First-principles data

formula	space group	theory	remark	highest zone-center phonon [cm⁻¹]
KAuTe2	P4/mbm	PET-OMat-S (machine-learned potential)	without LO-TO splitting	172